Ge(110) covered by 1 ML H (one per top Ge atom), etch step Br2(g) → Br (held as an anion, near the surface but with no covalent bond to it) + Br (on the site's own Ge and its neighbour Ge), with the surface's Ge-Ge (the named bond) parted (the first reaction of Br2 near the Ge-Ge chain bond of (*Ge)(*GeH)2GeBr), in-plane supercell area: 1.36 nm2; HSE06-D3(BJ)//r2SCAN+rVV10 (remark: r2SCAN+rVV10 missed its lab check on barriers; a lower path may exist; another bond may react more easily); E(TS) − E(adsorbed state): 0.90 eV; ΔETS (relative to the separated reactants): 0.48 eV; activation energy of the reverse reaction: 0.25 eV; overall barrier (largest rise from any state to a later one): 0.90 eV
a-InGaZnO (In:Ga:Zn = 1:1:2), O atom (bonded to 1 In, 1 Ga and 2 Zn; 3.60 Å from the defect) at an O vacancy holding one H (charge -1; as H on metal; the missing O was bonded to 1 In and 3 Zn; nearest metals Zn at 1.7 Å, In at 1.8 Å, Zn at 2.2 Å, Zn at 2.5 Å and Zn at 3.5 Å); LAK on r2SCAN geometries (remark: such values missed their lab check; a learned potential made the glass; it may ionize in a larger cell; metals trap two of the electrons, and in HSE06 such forms are almost never as stable as charge +1); oxygen-17 quadrupolar coupling C_Q: -1.95 MHz
the reaction Ta(CH3)2(NH2)Cl2* → Ta(CH3)(NH2)Cl2* + CH3* on N-terminated ε-TaN(10-11); rev-vdW-DF2 (remark: this method missed its lab check; a bond is so stretched that an adsorbate may be little more than its pieces); ETS − EIS, with the adsorbed reactant as initial state: 0.22 eV
elementary step SiH₂I* + * → SiH₂* + I* on Mo₅Si₃(110) with Si termination; harmonic transition-state theory on r2SCAN+rVV10//rev-vdW-DF2 (remark: the same calculation in rev-vdW-DF2 missed its lab check on barriers); 200 °C forward rate constant, log10(k/s⁻¹): 7.8; 300 °C forward rate constant, log10(k/s⁻¹): 8.6; 400 °C forward rate constant, log10(k/s⁻¹): 9.2; log10 kb (s⁻¹ per site, unit coverages) at 300 °C: 4.4
Si₂Ge≡Ge• centre near the SiO₂/relaxed Si₀.₂₅Ge₀.₇₅(001) interface, 1.4 Å into the Si0.25Ge0.75 from interface 1, total charge 0, reaction: Ge• + NH3 → Ge-NH2 + H; RPBE + transition-state theory with a kT/h prefactor (remark: one path at one site in one model; the released atom ends up bonded, not free; an end point may not be fully relaxed; the products have a lower arrangement; not checked against measurements); log10(k_rev/s⁻¹) with zero-point energy correction at 125 °C: 7.1; log10(k_rev/s⁻¹) with zero-point energy correction at 400 °C: 9.7
a-ZrO₂, reaction Zr-O + HBr → Zr-Br + H-O of one molecule with one Zr-O bond, scission of a representative 2.05 Å bond, with 7 O around the attacked zirconium and 3 Zr around the leaving oxygen, whose other bonds lie 98° and 140° from it; rev-vdW-DF2 on r2SCAN+rVV10 geometries (remark: the same calculation in r2SCAN+rVV10 missed its lab check on reaction energies; a learned potential made the glass; other bonds change too; the search is unsure in glasses with a metal; the molecule falls apart with no barrier; the attacked bond doesn't fully break; includes a lasting rearrangement of the glass); ΔE_rxn (vs. free molecule + empty glass, negative = favourable): 2.19 eV
α-Al₂O₃, lead-on-aluminum substitution (PbAl), spin magnetic moments of 0 and 1 μB in charge states +1 and 0, respectively; HSE06 (remark: such values missed their lab check); Franck–Condon shift dFC in charge state +1, from the geometry of charge state 0: 1.46 eV; mean number of phonons emitted (Huang–Rhys factor) on relaxing in charge state +1 from the charge 0 geometry: 35; effective phonon energy ħΩ in charge state +1, along the +1/0 configuration coordinate: 34 meV; Franck–Condon shift dFC in charge state 0, from the geometry of charge state +1: 1.58 eV; mean number of phonons emitted (Huang–Rhys factor) on relaxing in charge state 0 from the charge +1 geometry: 39; effective phonon energy ħΩ in charge state 0, along the +1/0 configuration coordinate: 34 meV
a-InGaO (In:Ga = 1:2), O atom (bonded to 2 In and 1 Ga; 3.03 Å from the defect) at interstitial H (charge -1; as H on metal; nearest metals Ga at 1.6 Å, In at 2.5 Å, Ga at 2.7 Å, Ga at 2.8 Å and In at 3.5 Å); LAK on r2SCAN geometries (remark: such values missed their lab check; a learned potential made the glass; usually not the lowest form at this charge; includes a lasting rearrangement of the glass); oxygen-17 quadrupolar coupling C_Q: 3.75 MHz